Compound & Space group & System & Theory & Remark & Result \\
\hline
Sr2TaNO3 & Immm, orthorhombic & - & DFT (PBEsol) & - & average volume per atom 14.5 A^3/atom \\
HfScAl & P63/mmc, hexagonal & - & DFT (PBEsol) & without LO-TO splitting & highest phonon wavenumber at q = 0 (without LO–TO splitting) 292 cm⁻¹ \\
LiZrIrSi & F-43m & - & WC & - & bulk modulus 168 GPa \\
Ag2ZnSnS3Te & Cm, monoclinic & - & HSE06 hybrid DFT & - & formation energy -0.41 eV per atom \\
Sn2BiNbO6 & R3 & - & optB88-vdW & - & reciprocal of the direction-averaged inverse hole effective mass 0.615 mₑ \\
BeCu2GeS4 & I-4, tetragonal & -0.5% (001) biaxial strain & HSE06 hybrid DFT & - & ε_⊥ (normal to the (001) plane) 0.536 % \\
La2Pd2Au3 & C2/m, monoclinic & -0.75% (010) biaxial strain & vdW-DF-cx & - & density of electronic states g(E) within roughly 0.2 eV on either side of the Fermi level 0.447 states/eV per atom \\
ZrTaS2Te2 & P3m1, trigonal & -1.2% [1-100] uniaxial strain & SOGGA & - & density of electronic states g(E) within roughly 0.2 eV on either side of the Fermi level 0.584 states/eV per atom \\